When a silicon dangling bond back-bonded to three silicon atoms near the interface of SiO₂ with Si(001) (0.8 Å deep in Si, measured from interface 2) is calculated with HSE06 (remark: one site in one model; this method failed its lab check), the Fermi energy relative to the Si VBM at which charge states 0 and -1 are equally stable is 0.82 eV, the EC − Et (0/-1, Si) is 0.30 eV, the trap energy ET − EV for the 0/-1 transition, with respect to the a-SiO₂ valence band is 4.68 eV and the EC − Et (0/-1, a-SiO₂) is 2.79 eV.